Computed values

Crystal & Space group & Functional & Average volume per atom [Å3/atom] \\
\hline
SnSiO$_4$ & Cmmm, no. 65 & GGA-PBEsol & 9.9 \\